Calculated properties

With MACE-MPA-0 (machine-learned potential), we obtain for YGa2 in P6/mmm a softest optical mode frequency at q = 0 (negative if unstable) of 39.04 1/cm.
With PBEsol, we obtain for 3R-CaSi2 in R-3m (+1.2% biaxial strain in the (0001) plane) a softest optical mode frequency at q = 0 (negative if unstable) of 167.2 1/cm.